At the DFT (r2SCAN) level, Ru₅ZnSn₄ (P4/mmm, no. 123) shows an E_f of -0.06 eV/atom.
According to DFT (r2SCAN), the (103) surface of TbRh2Si2 (I4/mmm) has a WF of 4.20 eV.
At the DFT (r2SCAN) level, Sc₂AlH₂ (I4/mmm, no. 139) shows an elastic shear modulus of 55 GPa and a tensile modulus of 136 GPa.
According to DFT (r2SCAN), Cu has a spin polarization of the current (negative for minority spin) of 0.00 %, a lowest plasma frequency ω_p along any direction of 9.25 eV, a ħω_p (largest principal component) of 9.25 eV, a bulk resistivity times mean free path, ρ_0λ of 6.6 10⁻¹⁶ Ω m², a ρ_0λ along the optimal transport axis of 6.6 10⁻¹⁶ Ω m² and a (ρλ)_max (worst axis) of 6.6 10⁻¹⁶ Ω m².
At the r2SCAN+rVV10 level, Sn₃SbAs₂ (P3̄m1, no. 164) shows a magnetization M of 0.00 Bohr magnetons per atom.
At the DFT (r2SCAN) level, the (10-12) surface of MoNiP2 (P63/mmc) (no spin) shows an E_surf of 1.73 J m-2.
According to DFT (r2SCAN), NdThCo4 (R3m) (remark: 4f moments left out) has a maximum on-site magnetic moment of 1.59 μB and an absolute spin polarisation at the Fermi level of 0.00 %.
At the DFT (r2SCAN) level, Zr₅Rh₂In₄ (Pbam, no. 55) shows a magnetization M of 0.00 Bohr magnetons per atom.
At the DFT (r2SCAN) level, the (110) face of ScIn₂ (Cmmm, no. 65) shows an E_surf of 1.05 J m-2.
According to r2SCAN+rVV10, a neutral Ga vacancy in defect chalcopyrite HgGa2Se4 (I-4) (Ga-rich) has a defect formation energy of 3.67 eV.
At the a fit to the RPA's screening (on r2SCAN's bands) level, SbAs₃Se₆ (P2₁, no. 4) shows a screening parameter μ of 1.19 Å⁻¹.
At the r2SCAN+rVV10 level, the (010) face of Cs₄Sb₂O₅ (Cm, no. 8) shows a semilocal EA of 1.78 eV and an ionisation potential from a semi-local functional of 4.85 eV.
According to DFT (r2SCAN), SrGa₂O(BO₃)₂ (R3̄c, no. 167) has an E_f of -2.53 eV/atom.
In the lab, IrTe2 (P-3m1) shows a bulk modulus of 126 GPa. At the DFT (r2SCAN) level, IrTe₂ (C2/m, no. 12) shows a bulk modulus of 95 GPa.
According to RPBE, the (011̄5) face of In₂BiTe (R3̄m, no. 166) has a WF of 4.08 eV.
At the DFT (r2SCAN) level, the (112̄0) face of Ba₄HfO₆ (R3̄c, no. 167) shows an ionization energy of 3.59 eV.
According to hybrid DFT (HSE06), Ag2BeSiSe4 (I-4) has a calculated bandgap energy of 2.47 eV.
At the vdW-DF-cx level, PbBi₂Se₄ (R3̄m, no. 166) shows an atomic volume of 28.4 Å³/atom.
At the r2SCAN+rVV10 level, GaS₂ (P1̄, no. 2) shows an E_f of -0.56 eV/atom.
At the r2SCAN+rVV10 level, MgCd₂ZnTe₄ (I4̄, no. 82) (non-spin-polarized) shows an atomic volume of 32.5 Å³/atom.
In the lab, NiFe2O4 (inverse spinel, Fd-3m) shows an ordered moment of 4.73 μB (for Fe, octahedral B site, neutron diffraction). In the lab, NiFe2O4 (spinel, Fd-3m) shows a saturation magnetisation of 0.34 T (saturation). According to r2SCAN+rVV10, inverse spinel NiFe₂O₄ (P4₁22, no. 91) has a maximum on-site magnetic moment of 3.79 μB, a magnetization of 0.33 T and an E(lowest non-FM order) − E(FM) of -308 meV per magnetic atom.
According to r2SCAN+rVV10, AsS₂ (C2/m, no. 12) has a mass density of 3.58 g/cc, an E_hull (compound itself excluded from the hull) of 59 meV per atom and an E_coh per atom of 3.16 eV/atom.
According to the study of doping limits (r2SCAN, against HSE06's band edges), Ga₂Al₂GeO₈ (C2/m, no. 12) has an upper limit of the Fermi level under n-type doping, measured down from the CBM of 1.16 eV and a VBM-referenced Fermi energy at the hole-doping limit of 1.82 eV.
According to r2SCAN+rVV10, ScWOs (Cmcm) has a weighted surface energy γ̄ (Wulff shape) of 2.905 J m-2, a relative area of the most exposed facet family in the Wulff construction of 20 %, an equilibrium crystal shape (ECS) flatness of 1.02, an elongation of the Wulff polyhedron of 1, a Wulff shape sphericity Ψ of 0.97 and an E_form (5 nm NP) of 0.124 eV/atom.
At the DFT (r2SCAN) level, Hf₂Ge (Pnma, no. 62) shows an atomic volume of 19.6 Å³/atom.
According to DFT (r2SCAN), SbO(PO₄) (C2/c, no. 15) has an ε_∞ (r2SCAN) of 3.05.
According to DFT (r2SCAN), the (101̄4) face of Zr₂CN (R3̄m, no. 166) has a WF of 2.76 eV.
At the PBE0 level, Ba16Hf7MoO32 (P4/mmm) (remark: the magnetic order is undecided) shows a maximum on-site magnetic moment of 1.05 μB and a magnetization of 0.03 T.
According to DFT (r2SCAN), Mn₅Rh₂ (C2/m, no. 12) has a bulk modulus of 125 GPa.
According to DFT (r2SCAN), the (211) face of Ni₃In (Pm3̄m, no. 221) has a WF of 4.41 eV.
At the DFT (r2SCAN) level, ScHf₃ (P6₃/mmc, no. 194) shows an elongation of the Wulff polyhedron of 1.08, an equilibrium crystal shape (ECS) flatness of 1, a relative area of the most exposed facet family in the Wulff construction of 41 %, a weighted surface energy γ̄ (Wulff shape) of 1.874 J m-2, an E_form (5 nm NP) of 0.333 eV/atom and a Wulff shape sphericity Ψ of 0.97.
According to r2SCAN+rVV10, Bi₂Sn₂Te₅ (P3̄m1, no. 164) has a bulk modulus of 30 GPa.